Relaxed structures from a DFT study of interstitial H near the interface of GeO2 on Ge(001)

They can include metastable forms and reference structures, such as a clean host or a free molecule. Learned potentials proposed many of the starting structures, and made any amorphous part.

A periodic cell (Ge124H7O63, charge -1), relaxed in r2SCAN:
194
Lattice="11.3532 0 0 0 11.3532 0 0.4811 -0.3806 28.5721" pbc="T T T"
O 1.356 0.93 0.056
O 5.125 4.759 0.136
H 4.252 9.363 0.382
O 5.798 0.488 0.59
O 3.209 2.857 0.798
O 8.655 8.24 0.767
Ge 2.098 7.503 0.947
H 11.219 5.388 0.955
Ge 7.177 1.351 1.348
Ge 9.856 9.47 1.287
Ge 2.041 1.703 1.491
Ge 4.291 4.073 1.541
Ge 10.254 4.331 1.48
Ge 7.559 7.138 1.675
Ge 4.291 9.575 1.879
Ge 0.333 8.366 2.542
H 3.25 8.59 2.481
Ge 2.927 5.756 2.631
Ge 8.698 11.219 2.633
Ge 0.259 2.801 2.785
Ge 3.142 0.056 2.917
Ge 5.933 2.831 2.864
Ge 8.857 5.601 3.002
Ge 6.032 8.418 3.035
Ge 10.146 1.298 4.094
Ge 1.579 9.895 4.118
Ge 1.668 4.272 4.188
Ge 4.461 6.943 4.215
Ge 10.322 7.103 4.232
Ge 4.581 1.402 4.328
Ge 7.341 4.204 4.304
Ge 7.41 9.938 4.3
Ge 8.779 2.724 5.605
Ge 3.082 2.832 5.627
Ge 3.042 8.459 5.556
Ge 8.83 8.479 5.64
Ge 0.184 11.271 5.587
Ge 5.956 -0.054 5.718
Ge 0.283 5.631 5.671
Ge 5.876 5.589 5.685
Ge 1.626 1.366 6.979
Ge 10.179 4.182 7.024
Ge 7.338 7.058 7.009
Ge 4.469 9.847 7.024
Ge 7.374 1.361 7.101
Ge 4.483 4.186 7.116
Ge 1.689 7.049 7.072
Ge 10.181 9.886 7.101
Ge 3.039 -0.064 8.399
Ge 0.237 2.764 8.448
Ge 8.732 5.611 8.409
Ge 5.903 8.443 8.449
Ge 8.756 -0.066 8.524
Ge 5.918 2.759 8.491
Ge 3.078 5.627 8.513
Ge 0.245 8.443 8.481
Ge 4.45 1.329 9.85
Ge 10.193 1.359 9.908
Ge 1.636 4.178 9.896
Ge 7.333 4.218 9.86
Ge 4.512 7.037 9.913
Ge 10.137 7.009 9.861
Ge 1.668 9.87 9.862
Ge 7.295 9.861 9.901
Ge 0.255 -0.099 11.295
Ge 5.821 -0.09 11.289
Ge 3.065 2.745 11.304
Ge 8.76 2.822 11.264
Ge 0.19 5.594 11.291
Ge 5.905 5.581 11.312
Ge 8.715 8.417 11.297
Ge 3.079 8.474 11.295
Ge 7.248 1.423 12.571
Ge 1.676 1.289 12.731
Ge 4.466 4.176 12.738
Ge 1.631 7.038 12.652
Ge 7.287 7.004 12.736
Ge 10.172 9.83 12.687
Ge 10.151 4.192 12.759
Ge 4.432 9.869 12.793
Ge 8.657 -0.018 13.882
Ge 0.255 2.708 14.093
Ge 5.891 2.739 14.142
Ge 3 5.617 14.088
Ge 0.26 8.404 14.144
Ge 8.722 5.632 14.172
Ge 5.825 8.392 14.157
Ge 3.032 -0.087 14.29
Ge 7.345 9.889 15.321
Ge 10.092 1.262 15.362
Ge 1.659 4.14 15.504
Ge 7.288 4.191 15.558
Ge 4.306 7.035 15.614
Ge 10.214 6.98 15.595
Ge 4.568 1.285 15.661
Ge 1.578 9.807 15.734
Ge 9.186 8.965 16.58
Ge 10.902 10.79 16.734
Ge 8.958 2.885 16.765
Ge 3.37 3.047 16.909
Ge 11.376 5.26 16.918
Ge 5.661 5.466 16.881
Ge 6.039 11.123 16.925
O 10.14 4.06 17.322
Ge 2.957 8.399 17.26
O 4.495 4.285 17.539
H 6.913 0.595 17.862
O 6.432 6.412 18.181
O 8.379 8.862 18.176
O 8.41 2.131 18.283
H 0.598 5.591 18.274
O 10.76 0.195 18.354
O 2.575 2.419 18.365
Ge 4.693 9.705 18.386
O 2.081 7.424 18.542
O 10.648 7.507 19.252
O 3.906 11.033 19.258
O 6.651 3.832 19.529
O 5.489 8.71 19.636
O 1.078 9.747 19.582
Ge 6.351 7.194 19.747
Ge 0.926 8.011 19.737
Ge 9.175 8.397 19.656
Ge 8.162 2.956 19.793
Ge 11.053 10.789 19.892
Ge 2.575 2.93 20.034
O 9.546 3.944 20.13
O 1.043 3.686 20.341
O 3.771 4.173 20.306
O 7.95 7.458 20.451
O 9.715 9.827 20.52
Ge 5.447 4.373 20.703
Ge 3.897 0.177 20.92
O 5.629 6.098 20.921
O 11.49 0.695 20.976
O 2.831 1.546 21.062
O 7.958 1.844 21.125
Ge 10.904 3.86 21.221
O 5.533 0.615 21.35
O 1.159 7.65 21.426
O 10.825 5.451 21.872
O 3.376 10.201 21.913
Ge 6.498 1.856 22.098
O 5.812 3.47 22.158
O 10.666 2.749 22.538
O 5.554 8.392 22.561
Ge 11.172 1.081 22.651
Ge 11.689 6.709 22.674
O 9.909 0.053 23.213
Ge 4.282 9.444 23.199
O 10.348 7.501 23.523
O 7.584 6.393 23.586
O 1.21 0.896 23.694
O 6.878 1.474 23.738
O 3.342 2.739 23.667
O 1.627 6.137 23.69
Ge 5.994 7.127 23.721
O 4.571 6.072 23.878
H 3.858 3.44 24.083
O 3.104 8.528 24.107
O 4.899 10.767 24.173
Ge 9.123 6.651 24.483
Ge 3.054 6.809 24.481
Ge 6.452 0.038 24.635
Ge 2.012 2.146 24.628
O 7.817 10.296 24.567
O 0.863 3.441 24.817
O 9.834 5.084 24.833
Ge 9.398 -0.288 24.863
O 5.925 8.146 25.16
O 10.429 9.813 25.466
H 9.31 0.94 25.738
Ge 10.983 4.171 25.804
O 8.662 7.563 25.921
O 2.681 1.485 26.101
O 2.862 6.404 26.155
O 6.359 0.629 26.282
Ge 7.037 7.959 26.481
O 1.661 10.168 26.457
O 11.726 7.683 26.565
O 10.162 2.862 26.653
Ge 11.481 9.382 26.769
Ge 2.621 0.082 27.137
O 11.778 5.041 27.069
Ge 1.463 6.466 27.303
O 6.372 6.581 27.305
O 6.881 9.405 27.456
O 4.176 10.689 27.464
Ge 5.913 10.883 27.557
O 8.219 4.453 27.695
Ge 9.351 3.192 28.191
O 10.821 9.849 28.327
O 8.496 1.681 28.529
Ge 6.991 5.441 28.486

A periodic cell (Ge124H7O63, charge -1), relaxed in r2SCAN:
194
Lattice="11.3532 0 0 0 11.3532 0 0.4811 -0.3806 28.5721" pbc="T T T"
O 5.029 4.814 0.139
O 5.75 0.659 0.535
O 8.763 8.105 0.74
O 3.163 2.829 0.849
H 11.123 5.424 1.037
Ge 7.206 1.348 1.323
Ge 1.959 7.377 1.31
Ge 9.798 9.444 1.337
Ge 3.716 9.121 1.425
Ge 1.965 1.657 1.468
Ge 4.283 4.03 1.547
H 6.506 9.782 1.475
Ge 10.171 4.348 1.552
Ge 7.533 7.108 1.636
Ge 5.918 8.698 2.47
Ge 0.184 8.372 2.72
Ge 3.013 11.143 2.703
Ge 8.601 11.159 2.67
Ge 0.185 2.756 2.781
Ge 5.914 2.765 2.85
Ge 3 5.664 2.8
Ge 8.726 5.566 3.057
Ge 10.078 1.241 4.09
Ge 4.568 7.061 4.144
Ge 4.492 1.204 4.157
Ge 1.588 4.196 4.197
Ge 7.236 9.822 4.235
Ge 1.53 9.851 4.194
Ge 10.207 7.011 4.307
Ge 7.247 4.141 4.352
Ge 3.037 2.697 5.537
Ge 8.719 2.665 5.612
Ge 3.015 8.383 5.55
Ge 8.688 8.419 5.635
Ge 0.11 11.235 5.607
Ge 0.225 5.557 5.701
Ge 5.779 5.562 5.678
Ge 5.873 11.225 5.68
Ge 1.58 1.309 6.977
Ge 10.118 4.112 7.042
Ge 7.265 6.973 7.032
Ge 4.404 9.795 7.025
Ge 7.293 1.292 7.074
Ge 4.415 4.089 7.062
Ge 1.639 6.997 7.064
Ge 10.084 9.824 7.077
Ge 8.681 5.55 8.426
Ge 5.848 8.392 8.449
Ge 2.988 11.237 8.406
Ge 0.193 2.708 8.452
Ge 5.857 2.699 8.473
Ge 3.022 5.543 8.48
Ge 0.173 8.389 8.459
Ge 8.683 11.233 8.511
Ge 1.603 9.816 9.849
Ge 4.403 1.279 9.854
Ge 10.136 1.299 9.896
Ge 1.59 4.123 9.898
Ge 7.275 4.152 9.856
Ge 4.457 6.965 9.889
Ge 10.088 6.959 9.865
Ge 7.243 9.806 9.905
Ge 0.206 -0.148 11.288
Ge 5.778 -0.139 11.291
Ge 3.026 2.698 11.309
Ge 8.712 2.766 11.261
Ge 5.86 5.531 11.305
Ge 11.502 5.546 11.288
Ge 3.03 8.416 11.272
Ge 8.671 8.37 11.302
Ge 7.206 1.371 12.582
Ge 1.593 6.989 12.646
Ge 1.635 1.237 12.727
Ge 4.43 4.134 12.742
Ge 7.243 6.953 12.734
Ge 10.134 9.787 12.688
Ge 10.11 4.142 12.752
Ge 4.39 9.812 12.782
Ge 8.628 -0.06 13.891
Ge 11.576 2.664 14.09
Ge 2.97 5.581 14.09
Ge 11.586 8.365 14.136
Ge 5.855 2.702 14.152
Ge 8.686 5.585 14.167
Ge 5.788 8.346 14.161
Ge 2.997 -0.139 14.286
Ge 7.32 9.839 15.325
Ge 10.07 1.22 15.371
Ge 1.632 4.097 15.498
Ge 7.264 4.15 15.57
Ge 10.185 6.942 15.578
Ge 4.274 6.994 15.628
Ge 4.526 1.244 15.665
Ge 1.558 9.752 15.74
Ge 9.17 8.923 16.584
Ge 10.89 10.744 16.735
Ge 8.952 2.858 16.773
Ge 3.337 3.015 16.925
Ge 11.36 5.239 16.9
Ge 5.642 5.436 16.891
Ge 6.03 11.104 16.912
O 10.112 4.058 17.327
Ge 2.948 8.366 17.291
O 4.495 4.23 17.541
H 6.91 0.59 17.835
H 0.591 5.6 18.246
O 6.384 6.423 18.183
O 8.402 8.811 18.196
O 8.462 2.133 18.323
O 10.795 0.141 18.36
O 2.514 2.45 18.395
Ge 4.697 9.697 18.388
O 2.101 7.4 18.602
O 3.932 11.051 19.247
O 10.675 7.471 19.346
O 6.733 3.886 19.542
Ge 9.197 8.377 19.687
O 5.508 8.729 19.651
O 1.105 9.714 19.677
Ge 8.242 3.003 19.81
Ge 6.357 7.203 19.752
Ge 0.957 7.977 19.811
Ge 11.078 10.769 19.915
Ge 2.602 2.942 20.067
O 9.62 3.998 20.18
O 3.833 4.157 20.293
O 1.111 3.735 20.478
O 7.957 7.444 20.466
O 9.721 9.825 20.534
Ge 5.5 4.388 20.704
Ge 3.96 0.197 20.907
O 5.634 6.114 20.934
O 11.519 0.705 20.967
O 2.872 1.545 21.075
O 8.033 1.88 21.13
O 5.595 0.665 21.312
Ge 10.943 3.874 21.314
O 1.231 7.574 21.49
O 3.48 10.203 21.897
Ge 6.566 1.886 22.086
O 10.878 5.408 22.098
O 5.878 3.498 22.163
O 10.651 2.711 22.576
O 5.657 8.393 22.585
Ge 11.249 1.074 22.654
Ge 0.404 6.72 22.794
Ge 4.398 9.48 23.191
O 10.105 -0.069 23.252
O 3.375 2.906 23.592
O 10.419 7.554 23.609
O 1.313 1.001 23.673
O 6.987 1.506 23.715
O 7.678 6.413 23.694
Ge 6.087 7.159 23.783
O 1.684 6.246 23.89
H 3.903 3.606 23.997
O 4.644 6.124 23.962
O 3.206 8.613 24.128
O 5.015 10.825 24.126
Ge 6.561 0.082 24.625
Ge 2.087 2.28 24.585
Ge 9.207 6.723 24.605
Ge 3.163 6.92 24.573
O 7.918 10.332 24.571
O 0.934 3.56 24.846
Ge 9.508 -0.294 24.891
O 9.993 5.233 25.082
O 5.994 8.214 25.19
O 10.407 9.777 25.632
H 9.459 0.988 25.694
O 2.788 1.604 26.031
Ge 11.19 4.306 25.969
O 8.701 7.624 26.027
O 6.453 0.682 26.26
O 3.072 6.647 26.296
O 1.653 10.302 26.406
Ge 7.061 8.007 26.548
O 10.363 2.987 26.783
O 0.51 7.763 26.814
Ge 11.547 9.471 26.894
Ge 2.644 0.213 27.068
O 0.788 5.116 27.196
O 6.387 6.602 27.32
Ge 1.702 6.616 27.438
O 4.195 10.813 27.36
O 6.884 9.476 27.48
Ge 5.928 10.968 27.534
O 8.111 4.319 27.634
Ge 9.355 3.21 28.221
O 1.789 0.675 28.515
O 8.626 1.628 28.533
Ge 6.975 5.392 28.463
H 4.516 8.985 28.533
O 10.921 9.899 28.472

A periodic cell (Ge124H7O63, charge -1), relaxed in r2SCAN:
194
Lattice="11.3532 0 0 0 11.3532 0 0.4811 -0.3806 28.5721" pbc="T T T"
O 5.196 4.61 0.129
H 3.887 6.778 0.113
H 4.6 9.486 0.231
O 5.81 0.568 0.577
O 8.53 8.255 0.821
O 3.188 2.802 0.865
Ge 2.641 7.249 0.92
H 11.184 5.439 1.064
Ge 7.233 1.344 1.338
Ge 9.821 9.393 1.383
Ge 1.98 1.647 1.492
Ge 4.352 3.966 1.56
Ge 10.209 4.381 1.576
Ge 3.94 9.28 1.572
Ge 7.439 7.121 1.701
Ge 0.291 8.171 2.562
Ge 8.645 11.166 2.648
Ge 3.009 5.62 2.737
Ge 0.189 2.76 2.795
Ge 3.001 11.184 2.808
Ge 5.938 2.727 2.892
Ge 5.756 8.378 2.937
Ge 8.75 5.616 3.071
Ge 10.063 1.265 4.114
Ge 1.423 9.796 4.125
Ge 4.461 1.262 4.221
Ge 1.552 4.245 4.2
Ge 7.207 9.897 4.216
Ge 7.259 4.171 4.338
Ge 4.393 6.914 4.31
Ge 10.196 7.13 4.292
Ge 8.706 2.699 5.627
Ge 3 2.762 5.566
Ge 2.928 8.431 5.585
Ge 8.646 8.469 5.628
Ge 0.108 11.242 5.599
Ge 0.169 5.627 5.685
Ge 5.809 5.552 5.74
Ge 5.835 11.263 5.7
Ge 1.545 1.34 6.979
Ge 10.102 4.154 7.044
Ge 4.376 9.817 7.035
Ge 7.277 1.322 7.085
Ge 4.386 4.119 7.098
Ge 1.594 7.012 7.094
Ge 7.244 7.042 7.054
Ge 10.055 9.861 7.074
Ge 2.961 -0.079 8.406
Ge 8.661 5.594 8.427
Ge 8.666 -0.088 8.523
Ge 0.168 2.743 8.459
Ge 5.838 2.724 8.488
Ge 2.995 5.578 8.51
Ge 5.808 8.423 8.477
Ge 11.488 8.423 8.469
Ge 1.574 9.851 9.85
Ge 4.377 1.307 9.862
Ge 10.11 1.337 9.906
Ge 1.56 4.15 9.912
Ge 7.252 4.193 9.859
Ge 4.424 7 9.917
Ge 10.061 6.991 9.878
Ge 7.219 9.841 9.914
Ge 5.755 -0.104 11.301
Ge 11.535 -0.112 11.294
Ge 3.001 2.728 11.317
Ge 8.687 2.806 11.268
Ge 5.835 5.562 11.317
Ge 11.476 5.579 11.301
Ge 8.645 8.403 11.311
Ge 2.994 8.454 11.287
Ge 7.182 1.409 12.587
Ge 1.611 1.27 12.735
Ge 4.404 4.163 12.75
Ge 1.564 7.023 12.66
Ge 7.223 6.983 12.744
Ge 10.111 9.819 12.692
Ge 10.087 4.176 12.764
Ge 4.365 9.848 12.789
Ge 8.609 -0.024 13.889
Ge 11.554 2.698 14.099
Ge 2.946 5.613 14.098
Ge 11.557 8.398 14.148
Ge 5.83 2.733 14.158
Ge 8.665 5.617 14.183
Ge 5.768 8.38 14.16
Ge 2.974 -0.101 14.292
Ge 7.303 9.873 15.318
Ge 10.047 1.251 15.374
Ge 1.611 4.13 15.512
Ge 7.239 4.177 15.575
Ge 4.26 7.028 15.626
Ge 10.162 6.974 15.598
Ge 4.507 1.274 15.671
Ge 1.536 9.791 15.74
Ge 9.147 8.962 16.589
Ge 10.87 10.781 16.744
Ge 8.921 2.879 16.778
Ge 6.014 -0.223 16.909
Ge 3.321 3.046 16.933
Ge 11.334 5.264 16.918
Ge 5.623 5.467 16.894
O 10.078 4.084 17.32
Ge 2.934 8.406 17.275
O 4.474 4.266 17.547
H 6.893 0.615 17.834
O 6.38 6.442 18.186
O 8.369 8.871 18.199
O 8.434 2.139 18.323
H 0.554 5.601 18.276
O 10.775 0.182 18.368
O 2.506 2.477 18.404
Ge 4.687 9.721 18.384
O 2.071 7.429 18.562
O 3.943 11.09 19.237
O 10.65 7.521 19.3
O 6.741 3.9 19.564
O 5.485 8.743 19.648
Ge 9.176 8.42 19.678
O 1.093 9.75 19.654
Ge 8.239 2.998 19.82
Ge 6.346 7.225 19.754
Ge 0.934 8.012 19.773
Ge 11.067 10.803 19.919
Ge 2.609 2.96 20.078
O 9.645 3.963 20.154
O 3.85 4.162 20.307
O 1.131 3.768 20.499
O 7.949 7.473 20.459
O 9.715 9.853 20.539
Ge 5.512 4.403 20.729
Ge 3.97 0.223 20.902
O 5.641 6.132 20.942
O 11.504 0.729 20.984
O 2.867 1.556 21.078
O 8.04 1.897 21.16
O 5.601 0.697 21.314
Ge 10.949 3.882 21.311
O 1.21 7.601 21.445
O 3.511 10.209 21.87
O 10.839 5.44 22.041
Ge 6.571 1.901 22.117
O 5.892 3.518 22.191
O 10.683 2.744 22.601
O 5.717 8.413 22.569
Ge 11.24 1.092 22.675
Ge 0.406 6.721 22.744
Ge 4.43 9.477 23.157
O 10.059 -0.013 23.27
O 3.421 2.818 23.638
O 10.456 7.555 23.61
O 1.304 0.971 23.691
O 6.971 1.506 23.748
O 7.722 6.406 23.676
O 1.723 6.196 23.766
Ge 6.131 7.157 23.753
O 4.688 6.114 23.879
H 3.952 3.511 24.047
O 3.221 8.588 24.046
O 5.019 10.806 24.131
Ge 3.186 6.889 24.46
Ge 2.108 2.221 24.619
Ge 9.248 6.706 24.597
O 7.919 10.334 24.603
Ge 6.553 0.073 24.653
Ge 9.51 -0.292 24.918
O 0.986 3.528 24.879
O 10.054 5.218 25.055
O 6.022 8.182 25.179
O 10.464 9.781 25.592
H 9.458 0.966 25.759
Ge 11.228 4.291 25.978
O 8.739 7.611 26.016
O 2.796 1.514 26.058
O 3.064 6.624 26.171
O 6.41 0.653 26.293
Ge 7.094 7.972 26.536
O 1.678 10.204 26.494
O 10.393 2.983 26.802
O 0.469 7.722 26.857
Ge 11.517 9.436 26.923
Ge 2.652 0.143 27.119
O 0.829 5.107 27.198
O 6.421 6.547 27.279
Ge 1.749 6.618 27.372
O 6.928 9.443 27.466
O 4.196 10.744 27.455
Ge 5.938 10.914 27.569
O 8.258 4.45 27.672
Ge 9.403 3.239 28.249
O 8.583 1.7 28.543
Ge 6.995 5.386 28.477
O 10.805 9.873 28.457
O 1.792 0.641 28.555

A periodic cell (Ge124H7O63, charge -1), relaxed in r2SCAN:
194
Lattice="11.3532 0 0 0 11.3532 0 0.4811 -0.3806 28.5721" pbc="T T T"
H 4.33 9.316 0.076
O 5.793 0.578 0.59
O 3.154 2.843 0.845
O 8.497 8.133 0.896
H 11.151 5.427 1.01
Ge 7.223 1.369 1.327
Ge 2.012 7.465 1.305
Ge 9.653 9.375 1.271
Ge 1.968 1.673 1.461
Ge 4.322 4.062 1.47
Ge 10.182 4.367 1.528
Ge 3.835 9.206 1.5
Ge 7.131 6.821 1.798
H 6.002 5.697 2.456
Ge 0.158 8.438 2.638
Ge 8.628 11.175 2.625
Ge 2.975 5.655 2.723
Ge 3.029 11.2 2.727
Ge 0.173 2.76 2.759
Ge 5.918 2.806 2.819
Ge 5.701 8.42 2.869
Ge 8.751 5.579 3.032
Ge 10.063 1.262 4.088
Ge 4.497 1.269 4.151
Ge 1.563 4.222 4.17
Ge 10.216 7.057 4.245
Ge 1.502 9.881 4.16
Ge 7.189 9.893 4.159
Ge 7.281 4.151 4.317
Ge 4.381 6.954 4.273
Ge 3.022 2.74 5.52
Ge 8.699 2.668 5.616
Ge 2.931 8.426 5.596
Ge 8.667 8.463 5.55
Ge 0.104 11.265 5.593
Ge 0.195 5.592 5.669
Ge 5.813 5.557 5.67
Ge 5.849 11.263 5.66
Ge 1.57 1.346 6.959
Ge 4.401 4.122 7.048
Ge 10.103 4.135 7.019
Ge 7.262 7.029 6.993
Ge 4.388 9.829 7.013
Ge 10.053 9.848 7.038
Ge 7.281 1.301 7.075
Ge 1.583 7.01 7.083
Ge 2.974 -0.079 8.392
Ge 0.183 2.741 8.436
Ge 8.667 5.587 8.395
Ge 5.835 8.422 8.431
Ge 8.671 -0.107 8.503
Ge 5.842 2.725 8.456
Ge 3.006 5.57 8.474
Ge 11.48 8.417 8.452
Ge 4.388 1.311 9.844
Ge 7.262 4.186 9.832
Ge 1.582 9.844 9.825
Ge 10.125 1.325 9.876
Ge 1.578 4.146 9.891
Ge 4.445 6.994 9.874
Ge 10.06 6.982 9.861
Ge 7.231 9.826 9.898
Ge 8.701 2.796 11.239
Ge 0.195 -0.118 11.273
Ge 5.769 -0.108 11.278
Ge 3.015 2.727 11.305
Ge 5.848 5.559 11.289
Ge 11.489 5.573 11.276
Ge 3.014 8.445 11.253
Ge 8.653 8.394 11.302
Ge 7.199 1.402 12.567
Ge 1.583 7.016 12.632
Ge 1.623 1.263 12.718
Ge 4.423 4.162 12.734
Ge 10.1 4.166 12.739
Ge 7.229 6.974 12.73
Ge 10.126 9.816 12.676
Ge 4.377 9.841 12.765
Ge 8.623 -0.027 13.879
Ge 5.854 2.731 14.142
Ge 11.566 2.691 14.082
Ge 2.963 5.612 14.081
Ge 5.776 8.376 14.148
Ge 11.582 8.394 14.124
Ge 8.676 5.606 14.16
Ge 2.99 -0.111 14.274
Ge 7.317 9.866 15.308
Ge 10.061 1.25 15.368
Ge 1.629 4.123 15.488
Ge 4.525 1.27 15.649
Ge 7.263 4.171 15.57
Ge 4.269 7.025 15.62
Ge 10.18 6.968 15.561
Ge 1.557 9.779 15.73
Ge 9.167 8.947 16.572
Ge 10.887 10.769 16.722
Ge 8.952 2.884 16.786
Ge 6.034 -0.218 16.895
Ge 3.34 3.041 16.913
Ge 11.358 5.271 16.888
Ge 5.639 5.465 16.881
O 10.114 4.089 17.324
Ge 2.955 8.405 17.287
O 4.491 4.261 17.531
H 6.918 0.628 17.809
H 0.588 5.649 18.23
O 6.388 6.447 18.171
O 8.411 8.831 18.187
O 10.79 0.164 18.348
O 8.475 2.16 18.34
O 2.532 2.462 18.384
Ge 4.713 9.728 18.383
O 2.11 7.445 18.601
O 3.967 11.091 19.242
O 10.694 7.505 19.35
O 6.748 3.91 19.557
O 5.524 8.754 19.64
Ge 6.364 7.223 19.744
Ge 9.206 8.4 19.68
O 1.109 9.759 19.685
Ge 8.257 3.03 19.831
Ge 0.973 8.021 19.817
Ge 11.07 10.804 19.909
Ge 2.615 2.954 20.057
O 9.636 4.03 20.184
O 3.853 4.156 20.297
O 1.125 3.761 20.442
O 7.967 7.458 20.452
O 9.717 9.853 20.525
Ge 5.514 4.41 20.717
Ge 3.984 0.23 20.906
O 5.632 6.14 20.922
O 11.486 0.755 20.953
O 2.861 1.551 21.064
O 8.055 1.925 21.167
O 5.611 0.727 21.309
Ge 10.973 3.915 21.303
O 1.268 7.621 21.492
O 3.529 10.217 21.878
Ge 6.584 1.924 22.121
O 10.926 5.457 22.07
O 5.898 3.539 22.188
Ge 11.236 1.115 22.646
O 10.704 2.773 22.587
O 5.714 8.412 22.585
Ge 0.458 6.748 22.795
O 10.039 0.026 23.235
Ge 4.447 9.5 23.175
O 3.42 2.815 23.622
O 10.478 7.575 23.621
O 1.29 0.978 23.674
O 7.741 6.445 23.729
O 6.993 1.532 23.751
Ge 6.153 7.204 23.81
O 1.749 6.257 23.872
H 3.942 3.516 24.031
O 4.711 6.167 23.992
O 3.249 8.64 24.108
O 5.046 10.85 24.111
Ge 2.104 2.223 24.602
Ge 9.277 6.748 24.634
Ge 3.214 6.953 24.569
O 7.948 10.361 24.617
Ge 6.579 0.097 24.655
Ge 9.544 -0.268 24.896
O 1.002 3.545 24.876
O 10.084 5.263 25.102
O 6.082 8.296 25.187
O 10.54 9.806 25.508
H 9.518 0.979 25.755
O 2.785 1.493 26.031
Ge 11.264 4.313 25.992
O 8.78 7.674 26.046
O 6.438 0.665 26.3
O 3.103 6.725 26.295
O 1.718 10.148 26.527
Ge 7.126 8.018 26.559
O 10.409 3.005 26.795
O 0.454 7.707 26.847
Ge 11.515 9.426 26.888
Ge 2.654 0.134 27.108
O 0.902 5.099 27.207
O 6.409 6.557 27.173
Ge 1.742 6.646 27.436
O 4.213 10.768 27.447
O 6.926 9.452 27.537
O 8.135 4.333 27.589
Ge 5.95 10.933 27.573
Ge 9.36 3.229 28.206
Ge 6.927 5.368 28.365
O 10.756 9.87 28.395
O 1.782 0.644 28.531
O 8.611 1.654 28.518
O 5.476 4.352 28.544
